InGaZnO4 with an amorphous structure, In atom (bonded to 6 O; 3.24 Å from the defect) at interstitial H (charge -1; as a hydroxyl; nearest metals Zn at 2.3 Å, Ga at 2.5 Å, Zn at 2.8 Å, Ga at 2.9 Å and Ga at 3.2 Å) / LAK on r2SCAN geometries (remark: such values missed their lab check, which had only other elements; a learned potential made the glass; it may ionize in a larger cell; metals trap two of the electrons, and in HSE06 such forms are almost never as stable as charge +1; includes a lasting rearrangement of the glass) / ¹¹⁵In NQCC (C_Q) 230 MHz
amorphous In-Ga-Zn oxide (In:Ga:Zn = 2:1:1), In atom (bonded to 5 O; 2.70 Å from the defect) at interstitial H (charge -1; as H on metal; nearest metals Ga at 1.6 Å, Zn at 2.4 Å, In at 2.7 Å, In at 3.3 Å and In at 3.3 Å) / r2SCAN (remark: such values missed their lab check, which had only other elements; a learned potential made the glass; usually not the lowest form at this charge) / ¹¹⁵In NQCC (C_Q) -242 MHz / EFG tensor asymmetry 0.81